When hexagonal Fe<sub>2</sub>CaBa<sub>3</sub>O<sub>9</sub> (P6<sub>3</sub>/mmc) is calculated with r2SCAN+U, the maximum phonon wavenumber is 755 cm^-1, the average phonon frequency is 315 cm^-1, the Debye temperature from the mean phonon frequency is 604 K, the largest phonon band gap is 53 cm^-1, the zero-point energy correction is 58.6 meV per atom and the c<sub>v</sub> at 298 K is 0.424 kJ/(kg K).